First-principles data

Within HSE06 hybrid DFT, AlLuH4F2 (I4/mmm, No. 139) (remark: doubtful) is found to have a m_h* (harmonic average over directions) of 0.670 m_e. Within rev-vdW-DF2, Mn2Cl2BrI (R3m) (+1% uniaxial strain along [0001]) is found to have a m_h* (harmonic average over directions) of 0.662 m_e, a largest local magnetic moment (spin contribution) of 4.430 μB, an E_strain of 0.064 meV atom⁻¹ and a longitudinal stress in uniaxial tension (+) or compression (−) of 0.211 GPa.